Computed values

α-Al2O3 (space group R-3c), Ge on Al's site next to a vacancy of O, net spin 1 μB at charge -2 and 0 μB at charge -3 / DFT-HSE06 (remark: the same atoms are lower as another defect; such values missed their lab check) / FWHM at 0 K of the luminescence from hole capture by a centre of charge -3 0.64 eV
zinc blende Al0.67Sc0.33N with Ca on 8.33% of the cation sites and Si on 8.33% of the cation sites, stress-free, one quasi-random Al24Sc16Si4Ca4N48 cell / r2SCAN+rVV10 / Q_Bader(Al), mean 2.48 e / Q_Bader(Sc), mean 1.85 e / Q_Bader(Ca), mean 1.42 e / Q_Bader(Si), mean 3.11 e / Q_Bader(N), mean -2.23 e